crystal & space group & system & method & remark & result \\
\hline
Cs2BeSe2 & Cmmm, No. 65 & - & r²SCAN+rVV10 & without LO-TO splitting & highest zone-center phonon 937 cm-1 \\
CdZnTeSe & R3m, No. 160 & - & r²SCAN and r²SCAN+rVV10 & - & electronic permittivity 7.71; ionic permittivity 3.67; refractive index 2.78; birefringence 0.025; reflectance below the gap 0.221; electronic polarisability 18.6 Å³ per formula unit \\
Ag2S3 & Fdd2, No. 43 & electrons & r²SCAN + SOC & The undoped crystal's own electrons and holes change the coefficient by 10 μV/K or more up to 10¹⁸ per cm³ at 900 K, and the second set's often at heavier doping and lower temperature too. Those values hang on the gap, and on giving electrons and holes the same relaxation time. r2SCAN usually makes a gap too narrow. HSE06 gives these bands a gap of 1.71 eV & highest power factor over relaxation time (with a coefficient of at least 100 microvolt per K, 300 K) 11 ×10¹⁰ W/(m K² s) \\
CaMn(PO4)2 & C2/m & - & r²SCAN+U & - & energy above hull 0.0 meV/atom; density 3.41 g/cm³ \\
LaBiCu2O2S2 & P4mm, No. 99 & - & r2SCAN meta-GGA & signs depend on the cell's orientation & Pockels coefficient (r51) -20.1 pm/V; Pockels coefficient (r13) -6.91 pm/V; Pockels coefficient (r33) 1.28 pm/V \\
SrZn(SO4)2 & R-3, No. 148 & - & HSE06 hybrid DFT & - & electronic permittivity 2.75; refractive index 1.66; birefringence 0.019; reflectance below the gap 0.061; electronic polarisability 12.4 Å³ per formula unit \\
C12H6N2O4Pb & Pmn21 & - & r2SCAN meta-GGA & - & refractive indices for light polarised (along a) 2.256; refractive indices for light polarised (along b) 1.647; refractive indices for light polarised (along c) 1.823 \\
IrBi2 & P2_1/c, No. 14 & - & HSE06 + SOC & - & undoped Seebeck coefficient with scattering by density of states (300 K) -151 μV/K; undoped Seebeck coefficient with scattering by density of states (600 K) -98 μV/K; undoped Seebeck coefficient with scattering by density of states (900 K) -68 μV/K \\
TmHg & Pm-3m, No. 221 & - & r2SCAN meta-GGA & without LO-TO splitting & highest zone-center phonon 82 cm-1 \\
CaAl2Te4 & P4/nbm & - & r²SCAN+rVV10 & - & highest mode slope 5.0 cm-1/GPa; highest mode Gruneisen parameter 0.41; least Gruneisen parameter of modes from 50 cm-1 0.2; bulk modulus 31 GPa \\
Ga2Ti5N3 & R-3m & - & r2SCAN meta-GGA & - & plasma energy (a) 3.1 eV; plasma energy (c) 2.6 eV \\
Sr3Te2S & P-3m1, No. 164 & at a temperature of 600 K & r²SCAN+rVV10 & - & lattice thermal conductivity (a) 1.8 W/(m K); lattice thermal conductivity (b) 1.8 W/(m K); lattice thermal conductivity (c) 2.2 W/(m K) \\
LaPdIn2 & Cmcm, No. 63 & - & r2SCAN meta-GGA & - & resistivity at 300 K 78.0 μΩ cm \\
NpOCl4 & I4/m, No. 87 & - & r²SCAN+rVV10 & - & rms displacement at 298 K (Np, c) 0.070 Å; rms displacement at 298 K (Np, perpendicular to c) 0.135 Å; rms displacement at 298 K (O, c) 0.084 Å; rms displacement at 298 K (O, perpendicular to c) 0.184 Å; rms displacement at 298 K (Cl, c) 0.187 Å; rms displacement at 298 K (Cl, perpendicular to c) 0.169 Å \\
Ca4PNSe & Cmcm, No. 63 & - & r²SCAN + SOC & - & undoped conductivity over relaxation time (a, 600 K) 7.6e-05 ×10¹⁸ per Ω m s; undoped conductivity over relaxation time (a, 900 K) 0.0059 ×10¹⁸ per Ω m s; undoped conductivity over relaxation time (b, 600 K) 2.6e-05 ×10¹⁸ per Ω m s; undoped conductivity over relaxation time (b, 900 K) 0.0019 ×10¹⁸ per Ω m s; undoped conductivity over relaxation time (c, 600 K) 7.7e-05 ×10¹⁸ per Ω m s; undoped conductivity over relaxation time (c, 900 K) 0.0059 ×10¹⁸ per Ω m s \\
Y4O4S3 & Amm2, No. 38 & at a temperature of 300 K & r2SCAN meta-GGA & - & median speed (heat carriers along the worst direction) 2.4 km/s; median lifetime (heat carriers along the worst direction) 19 ps \\